Calculated properties

- TiOF2 in C222_1, no. 20: r²SCAN powder SHG coefficient 0.26 pm/V, d_max for E(2ω) ∥ E(ω) 0.35 pm/V, Miller δ 0.013 pm/V
- SrMgSi2P4 in I-4, no. 82: r²SCAN powder SHG coefficient 18.0 pm/V, d_max for E(2ω) ∥ E(ω) 24.5 pm/V, Miller δ 0.036 pm/V
- anti-K2NiF4-type Sr4Sb2O: r2SCAN+rVV10 powder SHG coefficient 0.00 pm/V, d_max for E(2ω) ∥ E(ω) 0.00 pm/V
- Ta2Ir2GaSb in I-42d, no. 122: r²SCAN powder SHG coefficient 56.0 pm/V, d_max for E(2ω) ∥ E(ω) 76.6 pm/V, Miller δ 0.014 pm/V
- K3SbS4 in I-43m, no. 217: r²SCAN powder SHG coefficient 10.5 pm/V, d_max for E(2ω) ∥ E(ω) 14.4 pm/V, refractive index 1.949, Miller δ 0.480 pm/V
- half-Heusler ScPdSb: r²SCAN powder SHG coefficient 183 pm/V, d_max for E(2ω) ∥ E(ω) 250 pm/V, refractive index 4.026, Miller δ 0.052 pm/V
- PbGa2O4 in Ama2: r²SCAN powder SHG coefficient 2.27 pm/V, d_max for E(2ω) ∥ E(ω) 5.20 pm/V, Miller δ 0.097 pm/V
- HfSnSi2O7 in C2, no. 5: r²SCAN powder SHG coefficient 2.10 pm/V, d_max for E(2ω) ∥ E(ω) 3.91 pm/V, Miller δ 0.093 pm/V
- rhombohedral Ca3SiO5 in R3m: r²SCAN powder SHG coefficient 0.84 pm/V, d_max for E(2ω) ∥ E(ω) 1.17 pm/V, Miller δ 0.099 pm/V
- NbFeSb in F-43m: r²SCAN powder SHG coefficient 106 pm/V, d_max for E(2ω) ∥ E(ω) 145 pm/V, refractive index 4.695, Miller δ 0.011 pm/V
- ZnAlPSe in R3m, no. 160: r²SCAN powder SHG coefficient 16.2 pm/V, d_max for E(2ω) ∥ E(ω) 22.3 pm/V, Miller δ 0.081 pm/V
- SnTaV3O12 in R3c, no. 161: r²SCAN powder SHG coefficient 1.70 pm/V, d_max for E(2ω) ∥ E(ω) 2.34 pm/V, Miller δ 0.083 pm/V
- BaTeF6 in Fdd2, no. 43: r²SCAN powder SHG coefficient 0.23 pm/V, d_max for E(2ω) ∥ E(ω) 0.38 pm/V, Miller δ 0.076 pm/V
- YCd4O(BO3)3 in Cm, no. 8: r²SCAN powder SHG coefficient 2.18 pm/V, d_max for E(2ω) ∥ E(ω) 3.79 pm/V, Miller δ 0.128 pm/V
- K2S2O6 in P321, no. 150: r²SCAN powder SHG coefficient 0.05 pm/V, d_max for E(2ω) ∥ E(ω) 0.07 pm/V, Miller δ 0.028 pm/V
- CaHfGe2O7 in C2, no. 5: r²SCAN powder SHG coefficient 0.77 pm/V, d_max for E(2ω) ∥ E(ω) 1.09 pm/V, Miller δ 0.059 pm/V